Computed values

CrB-type scandium monosilicide, (011) top surface, current along [100], single crystal with fully diffuse surfaces by r²SCAN + a Boltzmann size-effect model (remark: not checked against measurements; its bulk resistivity comes from a calculation that missed its lab check) => square-wire resistivity at 295 K (5 nm wide) 155 μΩ cm, square-wire resistivity at 295 K (10 nm wide) 100 μΩ cm, square-wire resistivity at 295 K (20 nm wide) 72.9 μΩ cm
diamond cubic Si [Fd-3m], vacancy of Si, in its lowest form at each charge by DFT-HSE06 (remark: the spin is unsure) => relaxation volume (charge -1, Fermi level at the valence band top) -22.2 Å³, relaxation volume (charge -1, Fermi level at the conduction band bottom) -19.4 Å³, slope of the formation energy with tensile biaxial strain in the (001) plane (charge -1, Fermi level at the valence band top, minimum over orientations) 87 meV/%, slope of the formation energy with tensile biaxial strain in the (001) plane (charge -1, Fermi level at the valence band top, maximum over orientations) 339 meV/%, slope of the formation energy with tensile strain under uniaxial stress along [110] (charge -1, Fermi level at the valence band top, minimum over orientations) 41 meV/%, slope of the formation energy with tensile strain under uniaxial stress along [110] (charge -1, Fermi level at the valence band top, maximum over orientations) 238 meV/%
gas-phase reaction Al(N(CH3)2)(C2H5)2 → Al(C2H5)2 + N(CH3)2 by a collision-limit estimate on PBE0-D3(BJ) with Lindemann falloff (remark: not checked against measurements) => log10 of an upper bound on the rate constant in s⁻¹ (300 °C, in 100 Pa of N2) -14.1
pair of neutral Ga and Kr atoms in vacuum, lowest electronic state found, relative to the separate atoms by scalar-relativistic r²SCAN (remark: not checked against measurements) => interaction energy (1.2 Å apart) 57.78 eV, interaction energy (1.3 Å apart) 39.38 eV, interaction energy (1.4 Å apart) 26.99 eV, interaction energy (1.5 Å apart) 18.60 eV, interaction energy (1.6 Å apart) 12.90 eV, interaction energy (1.8 Å apart) 6.335 eV
a-Si3N4 with 4.3 NH2/nm² and 4.3 NH/nm², (diethylamino)trimethylsilane adsorbed, 1.16 nm² cell by transition-state theory on HSE06-D3(BJ)//r²SCAN+rVV10 (remark: not checked against measurements; one patch of a glass that a learned potential made; the slab has a lower form) => Arrhenius activation energy of molecular desorption (250 °C) 0.76 eV, log10 of the rate constant of molecular desorption in s⁻¹ (150 °C) 9.0, log10 of the rate constant of molecular desorption in s⁻¹ (250 °C) 10.8, log10 of the rate constant of molecular desorption in s⁻¹ (350 °C) 11.9, log10 of the rate constant of molecular desorption in s⁻¹ (450 °C) 12.7
gas-phase reaction Al(Me-amd)I2 → Al(CH3)I2 + CH3NCNCH3, Me-amd: N,N'-dimethylacetamidinate by transition-state theory on ωB97M(2)//PBE0-D3(BJ) with Lindemann falloff (remark: the same calculation in ωB97M-V missed its lab check on main-group rates; the saddle lies below the separated products; a bond opens before this saddle, over an unknown barrier) => log10 of an upper bound on the rate constant in s⁻¹ (300 °C, in 100 Pa of N2) -10.3
InGaZnO4 in a low-density amorphous state at 5.24 g/cm³, O atom (bonded to 2 Ga and 1 Zn; 2.78 Å from the defect) at an O vacancy (charge 0; the missing O was bonded to 1 In, 1 Ga and 1 Zn; nearest metals Ga at 1.5 Å, In at 1.9 Å, Zn at 3.0 Å, Zn at 3.4 Å and Zn at 3.7 Å) by HSE06 on r²SCAN geometries (remark: such values missed their lab check; a learned potential made the glass) => quadrupole coupling C_Q of ¹⁷O 5.52 MHz
monoclinic HfO2 [P21/c], interstitial Ru, in its lowest form at each charge by DFT-r2SCAN (remark: not checked against measurements) => lowest principal value of the elastic dipole (positive if it expands the crystal) (charge 0) 5.5 eV, middle principal value of the elastic dipole (positive if it expands the crystal) (charge 0) 9.5 eV, highest principal value of the elastic dipole (positive if it expands the crystal) (charge 0) 22.3 eV
dissociative ionization of gas-phase AlCl2(SH) by electron impact to give AlCl(SH)⁺ + Cl + 2e⁻ by CCSD(T)//ωB97X-D3(BJ) (remark: not checked against measurements) => thermochemical threshold energy at 0 K 12.46 eV
polar Pca2₁ phase of Hf0.5Zr0.5O2 with 6.25 cat.% La and compensating vacancies on 1.56% of O sites, clamped to the polar phase's (111) plane at +3% biaxial strain, in its own lowest orientation, one quasi-random Hf15Zr15La2O63 cell by HSE06 on r²SCAN+rVV10 geometries (remark: not checked against measurements) => calculated band gap (counting any defect levels) 5.06 eV
Ta3N5 [Cmcm], interstitial Al by r²SCAN with HSE06 band edges + a hydrogenic model with r²SCAN's band mass (remark: a lower state may be missing) => transition level above valence band (+3/+2) 2.24 eV, transition level below conduction band (+3/+2) 0.03 eV, transition level above valence band (+2/+1) 2.26 eV, transition level below conduction band (+2/+1) 0.01 eV, transition level above valence band (+1/0) 2.27 eV, transition level below conduction band (+1/0) 0.00 eV
hexagonal lanthanum oxide, Fe_La defect, in its lowest form at each charge by DD-r²SCAN (remark: the supercell may bias an open shell's anisotropy; not checked against measurements) => lowest principal value of the elastic dipole (positive if it expands the crystal) (charge 0) -8.3 eV, middle principal value of the elastic dipole (positive if it expands the crystal) (charge 0) -8.3 eV, highest principal value of the elastic dipole (positive if it expands the crystal) (charge 0) 0.9 eV
Si3H8* → SiH3SiH2SiH2* + H* on the Si-terminated Mo3Si(110) surface by harmonic transition-state theory on rev-vdW-DF2 (remark: this method missed its lab check on barriers; it probably has a faster way to split) => log10 of the forward rate constant in s⁻¹ (200 °C) 11.9, log10 of the forward rate constant in s⁻¹ (300 °C) 12.2, log10 of the forward rate constant in s⁻¹ (400 °C) 12.4, log10 of the reaction probability per collision from the gas (300 °C) 0.0
gadolinium- and germanium-doped Pca2_1 ZrO2 with the two dopants on 6.25% and 3.12% of the cation sites respectively and 1.56% of the O sites vacant for charge compensation, stress-free, one quasi-random Zr29Gd2GeO63 cell, lowest unconstrained path found for polarization reversal in 32 formula units by HSE06 on r²SCAN+rVV10 geometries (remark: not checked against measurements; its saddle is one of uniform reversal) => switching barrier 25.2 meV per formula unit
gaseous GeH2(C2H4), name: (ethylene)dihydridogermanium by CCSD(T)//ωB97X-D3(BJ) (remark: not checked against measurements) => vertical ionization energy 8.43 eV, adiabatic ionization energy 7.88 eV, adiabatic electron affinity (the anion is rearranged) 0.42 eV
Cu (111), bare, H2 adsorbed on a full inhibitor layer of 2,2,6,6-tetramethyl-3,5-heptanedione (enol) (bound by Hthd → C11H19O2* + ½ H2; 1.3 per nm²), 1.48 nm² cell by rev-vdW-DF2//r²SCAN+rVV10 (remark: r2SCAN+rVV10 missed its lab check on layers' densities and losses) => molecular adsorption energy (negative if bound) 0.04 eV
cubic AlIn3As4 [P-43m], B_i defect, an ordered alloy by r²SCAN+rVV10 with HSE06 band edges (remark: a charge may not be stable; a lower state may be missing) => highest stable charge 3 e
a-InGaZnO (In:Ga:Zn = 5:1:3), O atom (bonded to 3 In; 2.90 Å from the defect) at interstitial H (charge +1; as a hydroxyl; nearest metals Zn at 2.4 Å, In at 2.7 Å, In at 2.9 Å, In at 2.9 Å and In at 2.9 Å) by DFT-r2SCAN (remark: such values missed their lab check; a learned potential made the glass; includes a lasting rearrangement of the glass) => quadrupole coupling C_Q of ¹⁷O 5.72 MHz, field-gradient asymmetry η 0.43
unsupported (111) nanosheet comprising 3 cationic layers of m-ZrO2 (P21/c), with 4 × (O replaced by 2 F) on each face per 49 Å² cell by r²SCAN+rVV10 (remark: not checked against measurements) => spacing between cation layers 1 and 2 (counted from the surface, mean of both faces) 2.849 Å
Ruddlesden-Popper phase Sr5Ti4O13, (001) film clamped to the lattice of SrVO3, space group Ccce, the ideal Ruddlesden-Popper cell's axes a ≤ b, single domain at 0 K and fixed strain by DFT-PBEsol (remark: the same calculation in r2SCAN+rVV10 missed its lab check) => permittivity between fields of ±1 MV/cm (normal to the film) 75.0, polarization induced by 1 MV/cm (normal to the film) 6.55 μC/cm², energy density stored at 1 MV/cm (normal to the film) 3.19 J/cm³
compacted amorphous SiO2, reaction Si-O + HF → Si-F + H-O of one molecule with one Si-O bond, at one 1.64 Å bond picked for a low product, with the attacked Si bonded to 4 O, and the leaving O to 2 Si at an angle of 123° to the bond, in the product by r²SCAN+rVV10 (remark: the glass is a bond-switching model) => Bader charge of the attacked Si 3.27 e, Bader charge of the leaving O -1.48 e, Bader charge of the molecule's F -0.86 e, Bader charge of the transferred H 0.67 e
Hf0.5Zr0.5O2/SiO2 (IL)/Si(001), O atom (bonded to 2 Si at 1.62 Å with an angle of 146°; 2.5 Å into the amorphous SiO2 from the Si/SiO2 interface at the channel's upper face) in a stack by DFT-HSE06 (remark: one small model of the interface) => intrinsic-atomic-orbital (IAO) charge of O (ground state) -0.92 e
ZnO (wurtzite), Sr content 8.33% of cation sites, stress-free, one quasi-random Zn44Sr4O48 cell by DFT (LDA) (remark: not checked against measurements) => lattice constant a 3.247 Å, lattice constant c 5.195 Å
amorphous SiO2 with one OH group per six Si atoms (Si36O75H6 model), one CO molecule, at one cell's bottleneck, in a ring of 12 Si and 12 O atoms, centred 0.5 Å from the nearest atom of the undisturbed glass, closest contact C to H 2.50 Å, at the transition state by r²SCAN+rVV10 (remark: the glass is a bond-switching model; the top is approximate, as no saddle converged) => harmonic wavenumber of the guest with the glass held still (highest mode) 2190 cm-1, harmonic wavenumber of the guest with the glass held still (2nd highest mode) 260 cm-1, harmonic wavenumber of the guest with the glass held still (3rd highest mode) 200 cm-1, harmonic wavenumber of the guest with the glass held still (4th highest mode) 130 cm-1, harmonic wavenumber of the guest with the glass held still (5th highest mode) 60 cm-1